Calculated properties

formula  symmetry  case  functional  remark  surface energy [J/m2]
Fe3PtNi2  No. 65  (100) face, 3.6 Å thick  DFT (LDA)  doubtful: it includes the strain energy of another functional's geometry  3.05
HfTiBi  No. 62  (100) face, 10.9 Å thick  r2SCAN+SOC  doubtful: it includes the strain energy of another functional's geometry  1.72
Ba4Sr4Ca5  No. 87  (101) face, 11.0 Å thick  SOGGA  doubtful: it includes the strain energy of another functional's geometry  0.49
Au3Al2  No. 166  (0001) face, 10.3 Å thick  DFT (r2SCAN)  -  0.91
Zn3STe2  No. 44  (100) face, 12.4 Å thick  DFT (r2SCAN)  -  0.32
CuVO3  Cm  (010) surface, 6.3 Å film  DFT (PBEsol)  -  0.85
Hf5Bi4  No. 87  (001) face, 7.6 Å thick  DFT (PBEsol)  -  1.37
SrPdRuGe2  No. 119  (100) face, 6.3 Å thick  PET-MAD-S 1.6 (machine-learned potential)  -  1.32
Cd3Se2Te  No. 9  (010) face, 7.6 Å thick  PET-OMat-S (machine-learned potential)  -  0.20
TaRh2Zn  No. 139  (100) face, 6.1 Å thick  HISS+SOC  doubtful: it includes the strain energy of another functional's geometry  2.74
Y2SSeH2  P-3m1  (11-20) surface, 3.8 Å film  r2SCAN+rVV10  -  0.96
Cu2In2Sb  No. 12  (100) face, 4.3 Å thick  DFT (r2SCAN)  doubtful: it includes the strain energy of another functional's geometry  0.58